Computed values

| Compound | System | Theory | Remark | Mean ICOHP for Cl-Si pairs where the added Cl binds to 1 Si [eV] | Average Cl–Si ICOBI of added Cl atoms coordinated to 1 Si |
|---|---|---|---|---|---|
| Si(100)(2×1)-H (one H atop each dimer atom) with 5.1 Cl per nm² substituted for H | in-plane supercell area: 1.18 nm2 | r2SCAN+rVV10 | from a provisional projection | -7.16 | 0.90 |
| restructured a-Si₃N₄ with NH₂ and NH groups after adsorption of 5.2 HCl molecules per nm² | in-plane supercell area: 1.16 nm2 | r2SCAN+rVV10 | a rebuilt layer, which a real surface needn't reach; from a provisional projection; one patch of a glass that a learned potential made | -6.97 | 0.78 |
| Si₀.₅Ge₀.₅(100)-(2×1) with one H on each dimer atom, after exchanging 0.8 H per nm² for Cl | in-plane supercell area: 1.23 nm2 | r2SCAN+rVV10 | from a provisional projection; one random arrangement of the alloy | -6.98 | 0.88 |